Computed values

compound, symmetry, system, functional, work function φ [eV]
Pd5InP, P4/mmm, "(100) surface, ending in Pd3P over Pd2In", r2SCAN meta-GGA, 4.9